With PBEsol, we obtain for monoclinic Ga2NAs (space group #6) a mean atomic volume of 16.5 Å³ per atom. With PBEsol, we obtain for rhombohedral Cd2BiCl (space group #160) a heat of formation of -0.19 eV/atom. Calculations on Ga4P3As (space group Cm) (-3% uniaxial strain along [010]) with PBE yield a computed minimum direct band gap of 1.058 eV. Calculations on a 2D form of NbWSe4 with r2SCAN+SOC yield a workfunction of 5.49 eV.